## α-Al2O3 (0001) (hydroxylated, bridging OH: 15.3 nm⁻²), F atom (in F5Mo; bonded to Mo; accepting an H bond from O; one of 4 alike) of the adsorbed product of the step O-H* + MoF6 → O-MoF5* + HF, 0.73 nm⁻² coverage
HSE06 ΔSCF on r2SCAN+rVV10 geometries results
remark: its lab check passed, but had no case like this; the product may have lower forms; less sure, as electrons probably drifted into a level that the hole pulls down
F 1s XPS binding energy referred to the vacuum level of the surface before adsorption and calibrated to a single measured peak: 689.91 eV

## bare monoclinic-phase HfO2 (-111) substrate, F atom (bonded to Hf of the surface) of reacted ClF3 (split into ClF (on O) and 2 × F (on Hf)), 0.76 nm⁻² coverage
PBEsol ΔSCF on r2SCAN+rVV10 geometries results
remark: its lab check passed, but had no case like this; other products may be lower
F 1s XPS binding energy referred to the vacuum level of the surface before adsorption and calibrated to a single measured peak: 689.81 eV